DFT results

G0W0 from r²SCAN gives Ac₂IF₅ (space group P-3m1) a lowest direct Eg^QP (G0W0 from r2SCAN) of 6.78 eV and a G₀W₀/r²SCAN gap difference Eg(direct) − Eg(fundamental) of 0.00 eV.
Experiment gives ThOS (P4/nmm) a density of 8.78 g/cm³ (tetragonal). r²SCAN+D4 predicts that ThOS (space group P4/nmm) has a crystallographic density Dx of 8.75 g/cm3.
Our DFT code (PBEsol) gives HfO2: monoclinic HfO2 with 1 Cu, 1 F and 1 H added, and 1 O removed, in charge state +1, structure 7be963 an E − E_initial of -1.92 eV.
r2SCAN meta-GGA predicts that RbMgF₃ (space group P6₃/mmc) has a ΔHf of -3.5 eV atom⁻¹.
r2SCAN meta-GGA gives SrCaTi₂O₆ (space group Pmc2₁) a crystallographic density Dx of 4.57 g/cm3, an energy relative to competing phases of 13 meV/atom and a cohesion energy of 6.47 eV atom⁻¹.
DFT (PBE) predicts that the (0001) AcRu₂ surface (space group P6₃/mmc) has a surface energy of 1.0 J/m2.
r²SCAN+rVV10 gives ilmenite-type NaMgCl₃ a volume per atom of 22 Å3/atom.
r2SCAN meta-GGA predicts that Ti8N5 (space group P-4m2) has a crystallographic density Dx of 5.02 g/cm3, an energy relative to competing phases of 44 meV/atom, a cohesion energy of 6.31 eV atom⁻¹ and a DOS at EF of 0.49 per eV per atom.
r2SCAN meta-GGA gives Tb2W2Si2C (space group C2/m) a crystallographic density Dx of 9.08 g/cm3, an energy relative to competing phases of 283 meV/atom and a DOS at EF of 0.43 per eV per atom.
RPBE gives Pt on Ru(0001) at 330 °C and 10000 Pa with −2% applied strain a minimum energy change for swapping with a second-layer atom of 1.01 eV, an activation energy for O + H of 0.70 eV and a ΔE‡(OH + H) of 0.29 eV.
Our DFT code (r²SCAN) predicts that ZnTe grown at 700 °C with anion share 0.38, incorporating 10% CdTe and 10^16.67 phosphorus atoms per cm³ has a log10 p (cm^-3) of 17.41, a log10 of the solid solubility limit in atoms/cm³ of 19.80 and a dopant chemical potential relative to saturation of -1.04 eV.
Our DFT code (LDA) predicts that the Zr₃Si₅ contact to 2.5 × 10²⁰ cm⁻³ doped Si with 2/3 monolayer of Ga in atomic plane 2 has an electron SBH of 0.324 eV, a work of separation (WoS) of 2.94 J/m2, a depth of the Fermi level in the slab's own bands of 0.00 eV, a log10 of the n-type specific contact resistivity of -8.99 Ω cm² and a log10 specific contact resistivity, p-type of -8.94 Ω cm².
VASP (PBEsol) predicts that WS₂ grown at 1100 °C with anion share 0.1, incorporating 40% WSe₂ and 10^18 niobium atoms per cm³ has a log10 p (cm^-3) of 17.65, an acceptor level EA of 0.0974 eV, a log10 of the solid solubility limit in atoms/cm³ of 20.79 and a dopant chemical potential relative to saturation of -1.25 eV.
r²SCAN+rVV10 predicts that the (0001) surface of K2Si4O9 (space group P-3) has a valence band maximum below the vacuum level of 5.4 eV.
VASP (mBJ) predicts that a 0.7 µm GaAs film with a doping density of 1 × 10^15 cm^-3 (remark: an upper limit) has a decimal logarithm of the current density due to tunnelling at breakdown of -20 A/cm².
r2SCAN meta-GGA gives Pb₃ZnSnGe₄O₁₄ (space group P1) a volume per atom of 14 Å3/atom.
Our DFT code (PBEsol) gives AlN: AlN with 1 O and 2 Si added, and 2 Al removed, in charge state −2, structure 1472f3 an E − E_initial of -1.62 eV.
r2SCAN meta-GGA predicts that NaMgH₃ (space group R-3) has a net spin moment of 0.0 μ_B/atom.
r2SCAN meta-GGA predicts that Pa2Sb (space group I4/mmm) has a maximum on-site magnetic moment of 0.75 Bohr magnetons, a magnetisation μ0M of 0.22 T, a modulus of the electron spin polarization P(EF) of 7 % and a magnetic energy difference ΔE = E_other − EFM (lowest-energy other order) of 14 meV per magnetic atom.
VASP (PBE) gives Nb solute in Cu under −0.3 GPa at T = 580 °C (remark: positive pressure is hydrostatic tension) a binding energy between a solute atom and a vacancy of 0.119 eV, a relaxation volume of the solute of 9.27 Å3, a jump attempt frequency of 5.13 THz and a solute diffusion coefficient as log₁₀ D (D in cm²/s) of -12.07.
PBEsol, with faces that a learned potential relaxed and DFT didn't gives Zn (space group P-3m1) (face: (0 0 1)) a 5 nm particle formation energy from slabs optimized with a machine learning potential rather than DFT of 0.103 eV atom⁻¹.
r2SCAN meta-GGA gives Ca2Si (space group P63/mmc) a net spin moment of 0.0 μ_B/atom.
r²SCAN+rVV10 gives ThPtGe₃ (space group I4mm) a net spin moment of 0.0 μ_B/atom.
Our DFT code (r²SCAN) gives 4H-SiC, doped with 10^17.7 cm⁻³ Al, grown at 1870 °C with anion share 1 (remark: in holes, at the solubility limit) a log10 of the doping limit in cm⁻³ of 20.34.
r2SCAN meta-GGA gives CsRbIrGe (space group P3m1) a volume per atom of 37 Å3/atom.
r2SCAN meta-GGA predicts that Li₂ZnSiO₄ (space group Pmn2₁) has a clamped-ion permittivity ε∞ computed with the r2SCAN functional of 2.86.
As measured, GaSbO4 (tetragonal, P42/mnm) has a density of 6.57 g/cm³ (powder, from lattice parameters, X-ray density). r2SCAN meta-GGA predicts that GaSbO₄ (space group I4₁md) has a crystallographic density Dx of 6.58 g/cm3, an energy relative to competing phases of -102 meV/atom and a cohesion energy of 4.59 eV atom⁻¹.
r²SCAN+rVV10 predicts that dolomite CaMg(CO3)2 (space group R-3) has a net spin moment of 0.0 μ_B/atom.
PET-OMat, on slabs that it relaxed and DFT didn't gives NaCl-type ThS a weighted surface energy of the Wulff shape (slabs relaxed by MLIP only) of 0.77 J/m2, an area fraction of the dominant facet family in the Wulff shape (slabs relaxed by MLIP only) of 93 %, an equilibrium crystal shape (ECS) flatness with MLFF-only slab relaxation of 1, an elongation of the equilibrium crystal habit, based on surface slabs optimised with a machine-learned potential alone of 1 and a sphericity of the equilibrium crystal shape (MLIP-only slab relaxation) of 0.84.
HSE06 hybrid DFT predicts that KH₃F₄ (space group R-3c) has a calculated minimum direct energy gap of 10.13 eV.
RPBE gives the (001) Ca₂SmNi₂ surface (space group C2/m) (remark: on (001), nearest to Ca) a dissociative adsorption barrier of gas-phase N₂ (RPBE) of 0.02 eV.
r²SCAN+rVV10 predicts that LaCdI (space group R-3m) (remark: the magnetic order is undecided) has a net spin moment of 0.2 μ_B/atom.